Simulation summary

## BaPdGaGe2 (barium palladium gallium germanide) (Fmm2, #42)
GGA-PBEsol results
D(E) averaged from about 0.4 eV below to about 0.4 eV above EF: 0.370 states/eV per atom

## Sc4BBrCl4 (C2/m, #12), V_Cl^0 defect (4-fold site), 30-atom simulation cell
HISS results
D(E) averaged from about 0.4 eV below to about 0.4 eV above EF: 0.289 states/eV per atom

## CsCl-type ruthenium monosilicide (Pm-3m, #221)
LDA results
D(E) averaged from about 0.4 eV below to about 0.4 eV above EF: 0.146 states/eV per atom

## Zr2TaSnSe8 (zirconium tantalum tin selenide), V_Se^0 defect (site 4 of 8) in a sheet, 36-atom simulation cell
r²SCAN results
D(E) averaged from about 0.4 eV below to about 0.4 eV above EF: 0.202 states/eV per atom

## β-AuTi3 (Pm-3n, #223), Co_Au defect, Co doping level: 12.5%
GGA-PBEsol results
D(E) averaged from about 0.4 eV below to about 0.4 eV above EF: 1.130 states/eV per atom

## Zr5Te4 (zirconium telluride) (I4/m, #87), Pd_Zr defect (12-fold site), 1 in every 15 substituted
HSE results
D(E) averaged from about 0.4 eV below to about 0.4 eV above EF: 0.459 states/eV per atom

## Ca-Al-Sn compound Ca3Al4Sn2 (P31m, #157), As_Sn defect, 1 in every 6 substituted
r2SCAN+SOC results
D(E) averaged from about 0.4 eV below to about 0.4 eV above EF: 0.320 states/eV per atom

## Pd-Cu compound Pd7Cu3 (C2/m, #12), V_Cu^0 defect (next to 2 Cu and 10 Pd), 30-atom simulation cell
BEEF-vdW results
D(E) averaged from about 0.4 eV below to about 0.4 eV above EF: 1.059 states/eV per atom

## YSc2AlC (yttrium scandium aluminum carbide) (P4/mmm, #123), Y_Al^0 defect, 30-atom simulation cell
GGA-PBEsol results
D(E) averaged from about 0.4 eV below to about 0.4 eV above EF: 0.612 states/eV per atom

## In2Se (P63/mmc), Cd substituting for In, 1 in 16
HSE results
D(E) averaged from about 0.4 eV below to about 0.4 eV above EF: 0.169 states/eV per atom

## Zr-V-Mo compound ZrV4Mo (F-43m, #216)
vdW-DF3-opt2 results
D(E) averaged from about 0.4 eV below to about 0.4 eV above EF: 1.308 states/eV per atom

## trimanganese silicide (Pmmn, #59), V_Mn^0 defect (site 1 of 2), 32-atom simulation cell
r²SCAN results
remark: doubtful: the cell may not be fully relaxed
D(E) averaged from about 0.4 eV below to about 0.4 eV above EF: 0.722 states/eV per atom
spin polarisation in the vicinity of the Fermi level: -12.10 %
net magnetic moment of the simulation cell (spin only): 69.49 μ_B
maximum site-projected spin moment: 3.247 μ_B

## Ba-Zn-In compound Ba2Zn6In (P-3m1, #164)
SCAN+rVV10 results
D(E) averaged from about 0.4 eV below to about 0.4 eV above EF: 0.485 states/eV per atom

## hexagonal Sb2Te
HSE results
remark: doubtful
D(E) averaged from about 0.4 eV below to about 0.4 eV above EF: 0.111 states/eV per atom

## GaGeSb (R-3m, #166)
HSE results
D(E) averaged from about 0.4 eV below to about 0.4 eV above EF: 0.056 states/eV per atom

## CaAl2Si2 (calcium aluminum silicide) (P6_3/mmc, #194), As_Si defect, 1 in every 12 substituted
SOGGA results
D(E) averaged from about 0.4 eV below to about 0.4 eV above EF: 0.205 states/eV per atom